{"compound": "ordered AlAs0.25Sb0.75", "space_group": "P3m1, No. 156", "method": "PET-OMat-S (machine-learned potential)", "enthalpy of formation [eV per atom]": -0.20}